ωB97M-V/SMD//B3LYP-D4 predicts that the transition state in the aqueous oxidation of the Ge-H bond of GeH2(GeH3)-H (a cluster model of germanium) by H2O2 with NH3 (3 further explicit waters, etchant at 1 mol/L, its parts already together, one-step oxidation; at this point: Ge-O forms, H-O forms, Ge-H breaks, O-O breaks and H transfer) (remark: probably too high, as this functional overestimates saddles with a long O-O bond) has a Wiberg bond order (WBO) of the germanium–hydrogen bond to the leaving group of 0.61, a charge of the central Ge in Knizia's intrinsic atomic orbital scheme of 0.31 e, a partial charge on the leaving hydrogen from intrinsic atomic orbital analysis of 0.06 e and a Wiberg index of the developing Ge···O bond of 0.16.